compound  space group  theory  remark  result
Al5NiCo  Cm  PBEsol  -  enthalpy of formation -0.22 eV per atom
ordered Hf0.5Ti0.5O2  Cmmm  RPBE  doubtful: it includes the strain energy of another functional's geometry  energy relative to the P-4m2 phase -92.96 meV atom⁻¹